First-principles data

r²SCAN+rVV10 and r²SCAN gives Rb2AgTaS4 [Fddd] a Fröhlich electron-phonon coupling parameter for holes of 4.11, a hole polaron binding energy of 73 meV, a polaron effective mass mp* (holes) of 4.8 m_e and an average LO phonon energy of 17 meV.
DFT (r2SCAN) gives GaRhS3 [Pnma] a Fröhlich electron-phonon coupling parameter for holes of 0.660, a hole polaron binding energy of 20 meV, a polaron effective mass mp* (holes) of 1.5 m_e and an average LO phonon energy of 29 meV.
r²SCAN+rVV10 and r²SCAN predicts that Ca6TeSe5 [C2/m] has a Fröhlich electron-phonon coupling parameter for holes of 1.58, a hole polaron binding energy of 51 meV, a polaron effective mass mp* (holes) of 0.80 m_e and an average LO phonon energy of 32 meV.
DFT (r2SCAN) predicts that GaVO4 [Cmcm] has a Fröhlich electron-phonon coupling parameter for holes of 2.85, a hole polaron binding energy of 215 meV, a polaron effective mass mp* (holes) of 3.5 m_e and an average LO phonon energy of 73 meV.
DFT (r2SCAN) predicts that Ba3SrO4 [Cmmm] has a Fröhlich electron-phonon coupling parameter for holes of 5.06, a hole polaron binding energy of 270 meV and an average LO phonon energy of 50 meV.
DFT (r2SCAN) predicts that NaI3O8 [P-4] has a Fröhlich electron-phonon coupling parameter for holes of 6.90 and an average LO phonon energy of 43 meV.
DFT (r2SCAN) predicts that BaPbGeO4 [P2_12_12_1] has a Fröhlich electron-phonon coupling parameter for holes of 5.60 and an average LO phonon energy of 43 meV.
r²SCAN+rVV10 and r²SCAN predicts that Sr4Se3S [P4/mmm] has a Fröhlich electron-phonon coupling parameter for holes of 2.20, a hole polaron binding energy of 63 meV, a polaron effective mass mp* (holes) of 1.1 m_e and an average LO phonon energy of 28 meV.
r²SCAN+rVV10 and r²SCAN gives Y2ScIn3Se6 [C2/m] a Fröhlich electron-phonon coupling parameter for holes of 1.02, a hole polaron binding energy of 21 meV, a polaron effective mass mp* (holes) of 0.26 m_e and an average LO phonon energy of 20 meV.
r²SCAN+rVV10 and r²SCAN predicts that SiNF [Pmn2_1] has a Fröhlich electron-phonon coupling parameter for holes of 2.73, a hole polaron binding energy of 271 meV, a polaron effective mass mp* (holes) of 3.6 m_e and an average LO phonon energy of 96 meV.
DFT (r2SCAN) gives Ba3Pt2ZrO9 [P63/mmc] a Fröhlich electron-phonon coupling parameter for holes of 4.36, a hole polaron binding energy of 211 meV, a polaron effective mass mp* (holes) of 8.5 m_e and an average LO phonon energy of 45 meV.
r²SCAN+rVV10 and r²SCAN predicts that CaAl2Si2-type BaCd2As2 has a Fröhlich electron-phonon coupling parameter for holes of 0.482, a hole polaron binding energy of 11 meV, a polaron effective mass mp* (holes) of 0.32 m_e and an average LO phonon energy of 23 meV.
DFT (r2SCAN) gives orthorhombic FeS2 a Fröhlich electron-phonon coupling parameter for holes of 0.180, a hole polaron binding energy of 9.6 meV, a polaron effective mass mp* (holes) of 0.86 m_e and an average LO phonon energy of 53 meV.
DFT (r2SCAN) predicts that Rb3MgH5 [I4/mcm] has a Fröhlich electron-phonon coupling parameter for holes of 4.39, a hole polaron binding energy of 317 meV, a polaron effective mass mp* (holes) of 4.0 m_e and an average LO phonon energy of 68 meV.
r²SCAN+rVV10 and r²SCAN predicts that GaSiAsSe [P3m1] has a Fröhlich electron-phonon coupling parameter for holes of 0.243, a hole polaron binding energy of 7.8 meV, a polaron effective mass mp* (holes) of 0.33 m_e and an average LO phonon energy of 32 meV.
DFT (r2SCAN) gives NaSCN [Pnma] a Fröhlich electron-phonon coupling parameter for holes of 6.15 and an average LO phonon energy of 32 meV.
DFT (r2SCAN) gives orthorhombic BaNb2O6 [C222_1] a Fröhlich electron-phonon coupling parameter for holes of 6.28 and an average LO phonon energy of 70 meV.
DFT (r2SCAN) gives Cu2WO4 [P-1] a Fröhlich electron-phonon coupling parameter for holes of 3.38, a hole polaron binding energy of 143 meV and an average LO phonon energy of 41 meV.
DFT (r2SCAN) predicts that Cu3VSe2S2 [Cmm2] has a Fröhlich electron-phonon coupling parameter for holes of 0.114, a hole polaron binding energy of 4.0 meV, a polaron effective mass mp* (holes) of 0.70 m_e and an average LO phonon energy of 35 meV.
DFT (r2SCAN) predicts that CaTiN2 [P4/nmm] has a Fröhlich electron-phonon coupling parameter for holes of 1.19, a hole polaron binding energy of 79 meV, a polaron effective mass mp* (holes) of 0.74 m_e and an average LO phonon energy of 66 meV.
DFT (r2SCAN) predicts that RhSi2O(PO4)3 [P321] has a Fröhlich electron-phonon coupling parameter for holes of 6.32 and an average LO phonon energy of 102 meV.
r²SCAN+rVV10 and r²SCAN gives BiGeTe3 [P-31m] a Fröhlich electron-phonon coupling parameter for holes of 0.698, a hole polaron binding energy of 10 meV, a polaron effective mass mp* (holes) of 0.44 m_e and an average LO phonon energy of 14 meV.
r²SCAN+rVV10 and r²SCAN gives MgAl2Te4 [I-42m] a Fröhlich electron-phonon coupling parameter for holes of 0.733, a hole polaron binding energy of 26 meV, a polaron effective mass mp* (holes) of 0.74 m_e and an average LO phonon energy of 36 meV.
DFT (r2SCAN) gives Sr7H12Cl2 [P-6] a Fröhlich electron-phonon coupling parameter for holes of 5.13 and an average LO phonon energy of 87 meV.
r²SCAN+rVV10 and r²SCAN gives C12H6N4O2Zn [Pc] a Fröhlich electron-phonon coupling parameter for holes of 1.86, a hole polaron binding energy of 74 meV and an average LO phonon energy of 39 meV.
DFT (r2SCAN) gives BiRhSe [P2_13] a Fröhlich electron-phonon coupling parameter for holes of 0.126, a hole polaron binding energy of 2.6 meV, a polaron effective mass mp* (holes) of 0.33 m_e and an average LO phonon energy of 20 meV.
r²SCAN+rVV10 and r²SCAN gives InAl3Sb4 [P-43m] a Fröhlich electron-phonon coupling parameter for holes of 0.154, a hole polaron binding energy of 4.9 meV, a polaron effective mass mp* (holes) of 0.45 m_e and an average LO phonon energy of 32 meV.
DFT (r2SCAN) gives Bi(TeO3)F [Pca2_1] a Fröhlich electron-phonon coupling parameter for holes of 7.00 and an average LO phonon energy of 43 meV.
DFT (r2SCAN) predicts that Ca3Ta2O8 [C2/c] has a Fröhlich electron-phonon coupling parameter for holes of 6.52 and an average LO phonon energy of 71 meV.
r²SCAN+rVV10 and r²SCAN gives AgMgGaTe3 [Cm] a Fröhlich electron-phonon coupling parameter for holes of 0.609, a hole polaron binding energy of 17 meV, a polaron effective mass mp* (holes) of 0.71 m_e and an average LO phonon energy of 27 meV.
DFT (r2SCAN) gives SnGe2Si [I-42d] a Fröhlich electron-phonon coupling parameter for holes of 0.016, a hole polaron binding energy of 0.30 meV and an average LO phonon energy of 18 meV.
DFT (r2SCAN) gives Ba3Bi2O6 [P-1] a Fröhlich electron-phonon coupling parameter for holes of 8.54 and an average LO phonon energy of 33 meV.